Task: estimate the r2SCAN molecular dynamics result for the recoil ejection of HfF5 from the surface of rearranged form of amorphous HfO2 with F, then modified (added HF: 1.7 per nm²) (collective outward surface-normal recoil of 10.25 eV on HfF$_5$ with its co-shared ligands, 1 Hf-O and 4 F-Hf substrate bonds, Hf 1.84 Å below the highest atom, 1.19 nm² cell, 0 K, one trajectory, ejecta = kicked atoms and ligands that came along, less those that separated) (remark: may be off, as the trajectory didn't conserve energy well; a learned potential made the glass).
Answer: rise of the departing fragment at a time of 221.8 fs 3.51 angstrom, rise of the departing fragment at a time of 283.3 fs 4.00 angstrom and rise of the departing fragment at a time of 355.3 fs 4.50 angstrom